Calculated properties

Task: estimate the GGA-PBEsol result for a neutral Ti-on-Al antisite in TiIrCuAl (space group F-43m) (32-atom cell).
Answer: density of states within about 0.4 eV of the Fermi level 0.627 states/eV per atom

Task: estimate the r²SCAN result for a neutral K vacancy in K2B2S7 (space group P-1) (44-atom cell).
Answer: mean outward shift of the defect site's first shell of neighbours -0.010 Å and largest shift of a host atom 0.096 Å